Computed values

Task: estimate the HSE result for Pt3PdS8 in C2/m, No. 12 (remark: doubtful: it includes the strain energy of another functional's geometry).
Answer: mixing enthalpy with respect to Pnnm PtS2 and Pnnm PdS2 68.17 meV atom⁻¹

Task: estimate the GGA-PBEsol result for PtPdS4 in Fdd2, No. 43 (remark: doubtful: the cell and its end members may not have kept one structure).
Answer: mixing enthalpy with respect to Pnnm PtS2 and Pnnm PdS2 23.7 meV atom⁻¹